1. La5As4S (space group Immm): phonons alone in r2SCAN, at 300 K mean free path of electrons at 300 K in r2SCAN, with any correction for spin-orbit coupling 12.9 nm, phonon-limited resistivity at 300 K 28.61 μΩ cm
2. ZrTiPd (space group Amm2), (113) surface: DFT (r2SCAN) surface energy 1.8 J/m2
3. CaCuV2O7 (space group P2/c): r2SCAN+U bulk modulus 81 GPa
4. CaHf15O31 (space group P1): DFT (r2SCAN) magnetic moment 0.0 μB/atom